{"formula": "CaCdPt", "sg": "Pnma", "xc": "r2SCAN", "formation enthalpy [eV/atom]": -0.79}
{"formula": "Lu₅N₅Zn₂", "sg": "I4/mmm", "xc": "r2SCAN+rVV10", "formation enthalpy [eV/atom]": -1.75}